Br6 Mn1 V2 (C2/m, #12) by HSE12 (remark: not the ground state) => maximum atom-resolved spin moment 4.594 Bohr magnetons
Br4 Co1 Cr3 Te4 (P1, #1) by optB88-vdW => maximum atom-resolved spin moment 3.138 Bohr magnetons
F6 In2 Mo1 Na1 (P4/mmm, #123) by HSE06 => maximum atom-resolved spin moment 2.587 Bohr magnetons
VSe (vanadium monoselenide) (Cmcm, #63) by HLE16 => maximum atom-resolved spin moment 2.929 Bohr magnetons
O7 Ti2 V2(010) (P-1, #2), film thickness 10.0 Å by r2SCAN => maximum atom-resolved spin moment 1.584 Bohr magnetons
Ge2 Na2 O7 Zr1 (P-1, #2), fluorine-for-oxygen substitution (F<sub>O</sub>) (site 4 of 7), 1/14 substitution by HSE06 (remark: doubtful: differences from other cells or methods may come from unequal k-meshes, smearings or other settings) => maximum atom-resolved spin moment 0.145 Bohr magnetons
Cu3 Mn1 Te4 (P-43m, #215) by HSE06 => maximum atom-resolved spin moment 4.057 Bohr magnetons
Hg1 Sn2 Sr4 (R-3m, #166), antimony-for-tin substitution (Sb<sub>Sn</sub>), 1/8 substitution by r²SCAN+rVV10 => maximum atom-resolved spin moment 0.036 Bohr magnetons
Mn1 O6 Pd2 (P-31m, #162) by optB86b-vdW+U => maximum atom-resolved spin moment 3.114 Bohr magnetons
Ag1 Cr2 H4 O10 Sc1 (P-1, #2), neutral oxygen vacancy (V<sub>O</sub>) (site 3 of 5), 36-site supercell by HSE06 (remark: doubtful: differences from other cells or methods may come from unequal k-meshes, smearings or other settings) => maximum atom-resolved spin moment 0.824 Bohr magnetons
Ce1 Mg1(110) (Pm-3m, #221), film thickness 8.0 Å by PBEsol+SOC => maximum atom-resolved spin moment 0.949 Bohr magnetons, largest single-atom μ<sub>orb</sub> (magnitude) 0.818 Bohr magnetons
Br2 H4 Mn1 O2 (C2/m, #12) by r2SCAN (remark: not the ground state) => maximum atom-resolved spin moment 4.355 Bohr magnetons
Ge1 O4 U1(001) (I4<sub>1</sub>/a, #88), film thickness 8.2 Å by PBEsol+SOC => maximum atom-resolved spin moment 1.744 Bohr magnetons, largest single-atom μ<sub>orb</sub> (magnitude) 2.180 Bohr magnetons
Bi1 Cl6 Cs1 Mn1(11-20) (P312, #149), film thickness 10.2 Å by PBEsol => maximum atom-resolved spin moment 4.382 Bohr magnetons
Al1 Mn2 O6, film, in (10-10) orientation,, thickness t ≈ 8 Å (ordered-cell indices), Fe substitution at the outermost Mn sites by HSE06 => maximum atom-resolved spin moment 2.630 Bohr magnetons
K2Pd2CoS4 (Fmmm), (110) surface, 7.9 Å film by HSE06 => maximum atom-resolved spin moment 1.966 Bohr magnetons